Computed values

BeCdSi2As4 [I-4, no. 82] / DFT-r2SCAN / density: 4.64 g cm⁻³ / formation energy with respect to competing phases: 44 meV per atom / cohesive energy E_c: 3.42 eV atom⁻¹
Mg2ZnO3 [P-3m1] / r2SCAN+rVV10 / density: 4.79 g cm⁻³ / formation energy with respect to competing phases: 26 meV per atom / cohesive energy E_c: 4.86 eV atom⁻¹
Ba2Ge3O8 [C2/m] / DFT-r2SCAN / density: 5.76 g cm⁻³ / formation energy with respect to competing phases: 114 meV per atom / cohesive energy E_c: 5.20 eV atom⁻¹
Pd4Cu3 [C2/m, no. 12] / DFT-r2SCAN / density: 10.77 g cm⁻³ / formation energy with respect to competing phases: 23 meV per atom / cohesive energy E_c: 4.10 eV atom⁻¹ / density of states at the Fermi energy: 0.73 per eV per atom
Y4P2Cl3 [P-3m1, no. 164] / vdW-DF-cx / density: 4.14 g cm⁻³ / formation energy with respect to competing phases: 38 meV per atom / density of states at the Fermi energy: 0.36 per eV per atom
La4ON2 [R-3m, no. 166] / DFT-r2SCAN / density: 6.64 g cm⁻³ / formation energy with respect to competing phases: 29 meV per atom / cohesive energy E_c: 5.80 eV atom⁻¹ / density of states at the Fermi energy: 0.37 per eV per atom
LiAlSnSe4 [I-4, no. 82] / r2SCAN+rVV10 / density: 4.26 g cm⁻³ / formation energy with respect to competing phases: 29 meV per atom / cohesive energy E_c: 3.68 eV atom⁻¹
BaFe2O4 [Cmc2_1, no. 36] / r2SCAN+U / density: 4.77 g cm⁻³ / formation energy with respect to competing phases: -24 meV per atom; vs expt.: density = 4.806 g/cm³ (orthorhombic, X-ray density, XRD Rietveld refinement)